{"compound": "PtS2 with a parallel MgCl2 layer on top displaced halfway from AbC AbC to AbC BcA registry", "system": "sites labeled bottom to top, uppercase for anions and lowercase for cations, strained to the same lattice parameter", "method": "HSE06-D3(BJ) on r2SCAN+rVV10 geometries", "remark": "not checked against measurements; sensitive to the layer spacing, which this method didn't relax", "bilayer energy minus that of the AbC AbC stacking sequence [meV per unit cell]": 18.69}
{"compound": "layered hexagonal (held flat) ZnO with S on 8.33% of the anion sites", "system": "σ = 0, Zn48O44S4 supercell", "method": "r2SCAN", "remark": "the same calculation in HSE06 missed its lab check", "theoretical energy band gap (counting any defect levels) [eV]": 1.47}
{"compound": "C (carbon)", "space_group": "Fd-3m", "system": "Al–H defect pair (Al_C–H_i), net magnetization 1 μB (q = -1), 0 μB (q = -2)", "method": "r2SCAN", "remark": "the pair isn't bound at some charges; this method missed its lab check", "(−/2−) double acceptor level above the valence band [eV]": 4.31, "(−/2−) double acceptor level below the conduction band [eV]": 0.04}
{"compound": "α-cristobalite SiO2(101) surface with 4.9 single silanol groups per nm²", "system": "C atom (in a molecule with no bond to the surface; bonded to 3 H and C; one of 3 alike) of intact adsorbed tBuOH, at a coverage of 0.61/nm²", "method": "HSE06 ΔSCF on r2SCAN+rVV10 geometries", "remark": "its lab check passed, but had no case like this", "C 1s core-level binding energy (CLBE, from the surface's pre-adsorption vacuum level, aligned to one measured peak) [eV]": 290.64}
{"compound": "Ge(100)-(2×1):H with H–Ge–Ge–H dimers", "system": "Cl atom (bonded to Hf; one of 4 alike) of intact adsorbed HfCl4, at a coverage of 0.78/nm²", "method": "HSE06 ΔSCF on r2SCAN+rVV10 geometries", "remark": "its lab check passed, but had no case like this", "Cl 2p3/2 core-level binding energy (CLBE, from the surface's pre-adsorption vacuum level, aligned to one measured peak) [eV]": 204.29}
{"compound": "otherwise clean InN(10-10)", "system": "reaction H2O(g) + H* → OH* + H2(g) (exchange with a surface group; the molecule's H atom bonds to the surface group's H atom, and the rest of the molecule stays on the surface) at a surface In atom, 1.61 nm² cell", "method": "transition-state theory on rev-vdW-DF2//r2SCAN+rVV10", "remark": "not checked against measurements", "lg(r/s⁻¹) per free surface site, gas → TS, 1 Torr, 400 °C": 2.5, "lg(r/s⁻¹) per free surface site, gas → TS, 1 Torr, 550 °C": 2.6, "lg(r/s⁻¹) per free surface site, gas → TS, 1 Torr, 700 °C": 2.8, "lg(k/s⁻¹), adsorbed state → TS, at 400 °C": 7.6, "lg(k/s⁻¹), adsorbed state → TS, at 550 °C": 8.6, "lg(k/s⁻¹), adsorbed state → TS, at 700 °C": 9.3}
{"compound": "beta-trisilicon tetranitride", "system": "B–Mg defect pair (B_Si–Mg_Si), charge 0, spin 1/2, about C1 symmetry, nucleus: Si with 4 N at 1.70 to 1.85 Å, 1.85 Å from the atom with the most spin", "method": "r2SCAN on HSE06 geometries", "remark": "the isotropic part lacks core polarization", "²⁹Si a_iso [MHz]": 22.9, "²⁹Si anisotropic hyperfine parameter b (with A∥ = a + 2b) [MHz]": 0.77}
{"compound": "amorphous In-Ga-Zn-O (In:Ga:Zn = 4:1:1)", "system": "In atom (bonded to 5 O; 3.99 Å from the defect) at two interstitial H from a split H2 (charge 0; as one H on metal and a hydroxyl; the metals nearest to either H are In at 1.8 Å, In at 2.6 Å, In at 2.6 Å, In at 2.6 Å and In at 2.7 Å)", "method": "HSE06 on r2SCAN geometries", "remark": "such values missed their lab check, which had only other elements; a learned potential made the glass; the sign means little, as η is near 1", "¹¹⁵In quadrupole coupling C_Q (eQV_zz/h) [MHz]": -206}
{"compound": "amorphous In-Ga-Zn-O (In:Ga:Zn = 1:3:6)", "system": "Ga atom (bonded to 5 O; 2.38 Å from the defect) at interstitial H (charge +1; as a hydroxyl; nearest metals Ga at 2.4 Å, Zn at 2.6 Å, Zn at 2.6 Å, Ga at 2.8 Å and Zn at 3.1 Å)", "method": "r2SCAN", "remark": "such values missed their lab check; a learned potential made the glass", "gallium-71 quadrupolar coupling C_Q [MHz]": 8.4, "quadrupole asymmetry parameter η": 0.59}
{"compound": "H adatom on Mo(110) precovered with 5.3 I atoms per nm²", "system": "simulation cell of 1.12 nm² in the surface plane", "method": "RPBE//rev-vdW-DF2", "remark": "the same calculation in rev-vdW-DF2 missed its lab check on clean surfaces", "formation energy with H2(g) as the reference state [eV]": -0.47, "adsorption energy penalty vs. the clean surface (positive = weaker binding) [eV]": 0.11}
{"compound": "amorphous In-Ga-O with In:Ga = 1:5", "system": "O atom (bonded to 3 Ga; 3.83 Å from the defect) at an O vacancy (charge +2; the missing O was bonded to 1 In and 2 Ga; nearest metals Ga at 1.9 Å, In at 2.2 Å, Ga at 2.3 Å, Ga at 3.2 Å and Ga at 3.3 Å)", "method": "LAK on r2SCAN geometries", "remark": "such values missed their lab check; a learned potential made the glass", "¹⁷O quadrupolar coupling constant C_Q [MHz]": 6.25}
{"compound": "P replacing Si at a Si dangling bond with two C and one N back bonds near the 4H-SiC(11-20)/nitrided SiO2 interface", "system": "0.7 Å into the 4H-SiC from interface 2", "method": "TASK", "remark": "one site in one model; shallow levels aren't counted", "equilibrium charge state for EF = E_VBM of 4H-SiC [e]": 1, "q(EF = EC), 4H-SiC [e]": 0.00}
{"compound": "Cl/ZrN(100) with 19.1 Cl atoms nm⁻² adsorbed on the originally clean surface", "system": "lateral cell area of 0.84 nm²", "method": "r2SCAN+rVV10", "remark": "a rebuilt layer, which a real surface needn't reach; its electronic state is in doubt; the slab may be too thin", "Bader charge before modification (mean), lifted surface Zr bonded to 3 added Cl [e]": 1.95, "post-modification mean Bader charge, lifted surface Zr bonded to 3 added Cl [e]": 2.31, "average length of the intact Zr–N back bonds before surface modification (lifted surface Zr bonded to 3 added Cl) [angstrom]": 2.282, "avg. Zr–N backbond length, post-modification (intact bonds only, raised surface Zr with 3 added Cl attached) [angstrom]": 2.107}
{"compound": "amorphous In-Zn-O with In:Zn = 1:1", "system": "O atom (bonded to 2 In and 2 Zn; 3.82 Å from the defect) at interstitial H (charge +1; as a hydroxyl; nearest metals Zn at 2.5 Å, Zn at 2.5 Å, In at 2.6 Å, Zn at 2.9 Å and Zn at 2.9 Å)", "method": "HSE06 on r2SCAN geometries", "remark": "such values missed their lab check; a learned potential made the glass", "¹⁷O quadrupolar coupling constant C_Q [MHz]": 2.08}
{"compound": "a Ge dangling bond (backed by two O and one Ge) with added Cl near the interface of GeO2 on Ge(001) (model 2)", "system": "1.2 Å into the amorphous GeO2 from interface 1", "method": "r2SCAN", "remark": "one site in one model; shallow levels aren't counted; a lower structure may be missing", "most stable charge state over the full Ge bandgap [e]": 0.00}
{"compound": "TaCl5 adsorbed on aminated monoclinic HfO2(001), with 3.8 bridging NH2 and 3.8 bridging OH per nm²", "system": "coverage 0.95 per nm², intact", "method": "r2SCAN+rVV10", "remark": "partly dissociated, with a bond stretched by over 18%; the surface is metastable, as it has a lower form", "shortest Cl_ads–Hf_surf bond distance [angstrom]": 2.64, "shortest Ta_ads–N_surf bond distance [angstrom]": 2.30, "shortest Ta_ads–O_surf bond distance [angstrom]": 1.96, "d_min(H···Cl) for O-H···Cl hydrogen bonds donated by the surface [angstrom]": 2.31, "largest change in Ta–Cl bond distance upon adsorption [angstrom]": 0.429}